Computed values

Compound & System & Method & Remark & D_0 [eV] \\
\hline
the gas-phase dissociation InF(OH)2 → In(OH)2 + F & - & B2GP-PLYP-D3(BJ)//ωB97X-D3(BJ) & not checked against measurements & 4.54 \\
the gas-phase dissociation CH2NMe2 → CH3N(CH)CH3 + H & parent molecule: dimethylaminomethyl radical & CCSD(T)//ωB97X-D3(BJ) & not checked against measurements & 2.95 \\
gas-phase dissociation IrCp(CO)(CNMe) → IrCp(CNMe) + CO & CNMe: methyl isocyanide & r²SCAN-D4//ωB97X-D3(BJ) & not checked against measurements; a ground state's spin is unsure & 3.17 \\
gas-phase dissociation SiH3(OMe) → SiH3 + OCH3 & - & B2GP-PLYP-D3(BJ)//ωB97X-D3(BJ) & not checked against measurements & 4.69 \\
Mo(PF$_3$) → Mo + PF$_3$ (gas phase) & - & PBE0-D3(BJ)//ωB97X-D3(BJ) & not checked against measurements; a ground state's spin is unsure & 0.18 \\
removal of one bromine atom from an isolated GaOBr molecule to leave GaO & - & ωB97M-V//ωB97X-D3(BJ) & not checked against measurements & 2.99 \\
removal of one hydrogen atom from an isolated SeHBr molecule to leave SeBr & - & CCSD(T)//ωB97X-D3(BJ) & not checked against measurements & 2.99 \\
gas-phase dissociation BMe2Br → BMe2 + Br & - & CCSD(T)//ωB97X-D3(BJ) & not checked against measurements & 4.54 \\
gas-phase dissociation InH3(OMe2) → InH3 + Me2O & - & r²SCAN-D4//ωB97X-D3(BJ) & not checked against measurements & 0.59 \\
gas-phase dissociation BMe(OMe) → B(OMe) + CH3 & - & r²SCAN-D4//ωB97X-D3(BJ) & not checked against measurements & 2.55 \\
removal of one hydrogen atom from an isolated SiH$_3$SiH molecule to leave Si(SiH$_3$) & - & r²SCAN-D4//ωB97X-D3(BJ) & not checked against measurements & 3.07 \\
unimolecular gas-phase decomposition of SnCl(NH$_2$)$_3$ to SnCl(NH$_2$)$_2$ + NH$_2$ & - & B2GP-PLYP-D3(BJ)//ωB97X-D3(BJ) & not checked against measurements & 3.04 \\